Simulation summary

- tetragonal GaNi2Pt (P4/mmm, no. 123): r2SCAN g(EF) 0.46 per eV per atom